SCAN+rVV10 run on ZnCdS₂ (Pm, no. 6) (remark: doubtful: it includes the strain energy of another functional's geometry) finished: mixing energy relative to CdS and ZnS in the R3m structure = 14.43 meV/atom